DFT results

formula & symmetry & functional & remark & magnetization M [μB/atom] \\
\hline
Rb$_{2}$MnCl$_{4}$ (rubidium tetrachloromanganate(II)) & I4/mmm, no. 139 & HSE06 & not the ground state & 0.7 \\